r²SCAN predicts that silver metaborate (Cc, No. 9) has a bulk modulus of 25 GPa.